When an O atom (bonded to 4 Zn; 3.21 Å from the defect) at an O vacancy holding one H (charge +1; as H on metal; the missing O was bonded to 4 Zn; nearest metals Zn at 1.9 Å, Zn at 1.9 Å, Zn at 2.4 Å, Zn at 3.1 Å and Zn at 3.2 Å) in amorphous oxide of In and Zn in the atomic ratio 1:2 is calculated with DFT-r2SCAN (remark: not checked against measurements; a learned potential made the glass; without the cell's charged background, about 0.2 eV higher per unit of positive charge; with the core hole its sign may differ), the O 1s BE shift (initial state only) vs. mean O BE of the defect-free film is -0.12 eV and the initial-state O 1s core-level binding energy shift relative to the same atom in the defect-free structure is -0.08 eV.
When an Ge atom inserted into amorphous Cu₅₀Zr₅₀ (relaxation started from the biggest holes in the network, averaged over sites) is calculated with DFT-r2SCAN (remark: not checked against measurements; a learned potential made the glass), the insertion energy relative to bulk Ge is -1.04 eV.
When an O atom (neighbours Ga at 1.92 Å (which has 4 O), Ga at 1.94 Å (4 O), In at 2.34 Å (5 O), In at 2.38 Å (6 O); 3.14 Å from the defect) at an O vacancy with two H 2.4 and 2.7 Å away (charge +1; as H2; the missing O was bonded to 1 In, 1 Ga and 1 Zn; the metals nearest to the vacant site are Ga at 2.0 Å, Zn at 2.0 Å, In at 2.9 Å, Ga at 3.1 Å and Ga at 3.2 Å) in amorphous In-Ga-Zn oxide (In:Ga:Zn = 1:2:1) is calculated with HSE06 on r²SCAN geometries (remark: not checked against measurements; a learned potential made the glass; this form is never the stable one in HSE06), the isotropic component of the ¹⁷O hyperfine tensor is -31.2 MHz, the smallest-magnitude principal value of the ¹⁷O hyperfine tensor is -21.6 MHz, the intermediate-magnitude ¹⁷O A-tensor principal component is -21.8 MHz and the ¹⁷O hyperfine tensor eigenvalue of greatest magnitude is -50.2 MHz.
When the reaction Si-H + NH3 → Si-NH2 + H2 of one molecule with one Si-H bond in Si-rich a-SiN:H with 13 at.% H (Si₅₂N₅₆H₁₆ model) (at one 1.49 Å bond picked for a low transition state, with the attacked Si bonded to 2 H and 2 N, and the leaving H to 1 Si, with the molecule beside it, before it reacts) is calculated with r²SCAN+rVV10 (remark: the glass is a bond-switching model), the q_Bader(attacked Si) is 2.90 e, the Bader charge on the leaving H atom is -0.66 e, the Bader charge of the nitrogen from the molecule is -1.25 e and the Bader charge of the transferred hydrogen is 0.41 e.
When the reaction Sb(CH3)3(g) → Sb(CH3)2* + CH3* (dissociative adsorption; Sb(CH3)2 goes to the Sb atom and CH3 to the Al atom) at two bonded surface atoms (bare Al and bare Sb) on clean (110) surface of AlSb (1.61 nm² simulation cell) is calculated with transition-state theory on RPBE//r²SCAN+rVV10 (remark: r2SCAN+rVV10 missed its lab check on barriers; a higher saddle may lie on the way), the log10 of the rate in s⁻¹ per unoccupied site for gas-phase reactant at 1 Torr crossing the barrier at 400 °C is -8.6, the log10 of the rate in s⁻¹ per unoccupied site for gas-phase reactant at 1 Torr crossing the barrier at 550 °C is -6.7, the log10 of the rate in s⁻¹ per unoccupied site for gas-phase reactant at 1 Torr crossing the barrier at 700 °C is -5.4, the common logarithm of the rate constant in s⁻¹ for the adsorbed reactant to cross the barrier at 400 °C is 2.1, the common logarithm of the rate constant in s⁻¹ for the adsorbed reactant to cross the barrier at 550 °C is 4.3 and the common logarithm of the rate constant in s⁻¹ for the adsorbed reactant to cross the barrier at 700 °C is 5.7.
We ran r²SCAN+rVV10 on the band of the Ti-Cl stretch of Cl bonded to Ti (mixed with the Ti-Cl stretch of Cl bonded to Ga and Ti; Zn-O stretch of OH bonded to two Zn; the lower in wavenumber of 2 such; one mode per cell) at the reacting site after the step O-H* + TiCl4 → O-TiCl3* + HCl on amorphous InGaZnO4 with 6.9 OH per nm² (1.2 nm² cell) (remark: such values missed their lab check in r2SCAN+rVV10; one small patch, and a learned potential made the glass; the product may have lower forms; less sure, as it couples to atoms that were held) and found that its harm. freq. is 381 cm^-1 and its harmonic wavenumber with deuterium substituted for hydrogen is 364 cm^-1.
We ran DD-RSH-CAM on a Pd interstitial defect in rhombohedral Bi₂Se₃ (remark: a lower state may be missing; spin-orbit coupling matters here, and is left out; less sure for a partly filled d or f shell; a charge may not be stable; this method missed its lab check) and found that its (2+/+) charge transition level above the VBM is 0.09 eV and its (2+/+) charge transition level below the CBM is 0.66 eV.
When a 6-atom Bi cluster on hydroxylated monoclinic HfO2(-111), with 2.3 terminal OH and 2.3 bridging OH per nm² (lowest flat-lying form) is calculated with r²SCAN+rVV10, the minimum Bi–Bi distance within the cluster is 2.90 Å, the shortest distance to a surface O atom is 2.36 Å, the cluster charge by Bader (QTAIM) partitioning is 0.33 e, the m_s of the cluster (Hirshfeld, net) is 0.0 μB and the metal–support adhesion energy of the whole cluster, with the free cluster held in its adsorbed shape (positive if bound) is 2.38 eV.
We ran LAK on r²SCAN geometries on an O atom (bonded to 2 In and 2 Zn at 1.95 to 2.25 Å) in amorphous In-Ga-Zn oxide (In:Ga:Zn = 1:1:2) (defect-free, quenched sample 8) (remark: such values missed their lab check; a learned potential made the glass) and found that its ¹⁷O NMR quadrupolar coupling parameter C_Q is 2.11 MHz.
When a bilayer of GaSe-type Ga2SSe (S-Ga-Ga-Se from the bottom) on H-MoTe2 in AbA AbbA stacking (stacking listed bottom to top, anions in uppercase, layers strained to a common in-plane lattice constant) is calculated with HSE06-D3(BJ) on r²SCAN+rVV10 geometries (remark: not checked against measurements), the electrostatic potential difference (vacuum above minus vacuum below) is 243.0 mV.
We ran DFT-r2SCAN on a Zn atom (bonded to 4 O; 3.98 Å from the defect) at an O vacancy holding two H (charge 0; as two H on metals; the missing O was bonded to 2 Ga and 1 Zn; nearest metals Ga at 1.7 Å, Zn at 1.8 Å, Ga at 2.1 Å, Ga at 3.0 Å and Ga at 3.3 Å) in amorphous oxide of Ga and Zn in the atomic ratio 2:1 (remark: not checked against measurements; a learned potential made the glass; with the core hole its sign may differ) and found that its Zn 1s BE shift (initial state only) vs. mean Zn BE of the defect-free film is 0.43 eV and its initial-state Zn 1s core-level binding energy shift relative to the same atom in the defect-free structure is 0.07 eV.
When the band of the torsion of SH bonded to Ge (one mode per cell) at the reacting site before the step S-H* + HfCl4 → S-HfCl3* + HCl on (SH + H)/Ge(100)-(2×1) with one pair on every dimer and all pairs oriented alike along the row (slab model with a cell area of 1.3 nm²) is calculated with DFT-PBEsol, the harm. freq. is 344 cm^-1.